Simulation summary

MnFe2MgN (#123) | GGA-PBEsol | density of electronic states g(E) within roughly 0.2 eV on either side of the Fermi level 0.808 states/eV per atom | DOS spin polarization near EF -26.89 % | Voigt–Reuss–Hill shear modulus 107.9 GPa | polycrystalline Young's modulus (Hill) 273.9 GPa | elastic constant C11 337.1 GPa | elastic constant C12 109.0 GPa
VRuCoSi3 (#25) | HSE03 | density of electronic states g(E) within roughly 0.2 eV on either side of the Fermi level 0.400 states/eV per atom